First-principles data

ZnPdLa₂O₆ (R3̄, No. 148)
functional: r2SCAN
calculated VBM–CBM gap: 1.77 eV

CSe₂ (Cmce, No. 64)
functional: rev-vdW-DF2
median ħω of optical transitions: 3.184 eV

MnIn₄CuSe₈ (R3m, No. 160)
functional: r2SCAN
average volume per atom: 24.7 Å3/atom

C₂Cl₄N₃Bi (Cmcm, No. 63)
functional: rVV10
DOS near EF (about ±0.4 eV): 0.551 states/eV per atom

CrMn8 (I4/mmm)
functional: r2SCAN
calculated VBM–CBM gap: 0.00 eV

Sn₂HfS₄Se₂ (P3̄m1, No. 164)
functional: MACE-MPA-0+D3(BJ) (machine-learned potential)
elastic stiffness coefficient c44: 8.79 GPa
Voigt-Reuss-Hill Poisson ratio ν_VRH: 0.260

Sc₂La₈Sb₂SeS₃ (C2/m, No. 12)
functional: PBEsol
DOS near EF (about ±0.4 eV): 1.111 states/eV per atom

GaZnCu₂Te₄ (I4̄, No. 82)
functional: PBEsol
B0: 57 GPa

CuZnMg₅Ca (C2/c, No. 15)
functional: HSE06
remark: doubtful: it includes the strain energy of another functional's geometry
relative energy E_rel (reference: Imm2 ordering): 1.702 meV per atom

GaZnMg (P6₃/mmc, No. 194)
functional: PBEsol
average volume per atom: 17.3 Å3/atom

NaAg2VS3Se (Cm)
functional: r2SCAN
polycrystalline shear modulus in the Voigt-Reuss-Hill approximation: 4.41 GPa
polycrystalline Young's modulus (Hill): 12.01 GPa
Voigt-Reuss-Hill Poisson ratio ν_VRH: 0.361
aggregate compressional wave velocity VP: 2.562 km/s
polycrystalline shear wave velocity: 1.193 km/s

Al₄CN₂Se (I4̄2m, No. 121)
functional: PBEsol
electron effective mass m*: 0.20 m_0

Zn₂PdY₃ (P4/mmm, No. 123), uniaxial strain ε = -2.4% along [001]
functional: PBEsol
DOS near EF (about ±0.2 eV): 0.665 states/eV per atom
strain energy Es: 2.984 meV per atom
uniaxial stress (tension positive): -1.674 GPa

FeAg₃Cs₂O₄ (Ibam, No. 72)
functional: PBE+U
magnetic moment: 0.00 μB/atom

Zr10CrW (P-1), +0.8% biaxial strain in the (001) plane
functional: r2SCAN
DOS near EF (about ±0.4 eV): 1.278 states/eV per atom
strain energy Es: 1.493 meV per atom
mean in-plane normal stress in the tension-positive convention: 1.252 GPa

MoCuO₄-III
functional: PBEsol+SOC
remark: not the ground state; doubtful
magnetic moment: 0.00 μB/atom